LAK on r2SCAN geometries run on low-density a-InGaZnO4 model with ρ = 4.75 g·cm⁻³, In atom (neighbours O at 2.06, 2.10 and 2.26 Å; nearest metal Zn at 2.76 Å; 2.35 Å from the defect) with the most spin in its sphere at an O vacancy holding one H (charge 0; as H on metal; the missing O was bonded to 2 In and 1 Zn; nearest metals Zn at 1.7 Å, In at 2.3 Å, In at 2.4 Å, Ga at 3.2 Å and Ga at 3.7 Å) (remark: not checked against measurements; a learned potential made the glass; the isotropic part lacks core polarization; this form is never the stable one in HSE06) finished: ¹¹⁵In isotropic hyperfine coupling constant = 4812 MHz, smallest-magnitude principal value of the ¹¹⁵In hyperfine tensor = 4727 MHz, ¹¹⁵In hyperfine interaction along the principal axis of second-strongest coupling = 4733 MHz, A_max(¹¹⁵In) (hyperfine principal value of largest magnitude) = 4976 MHz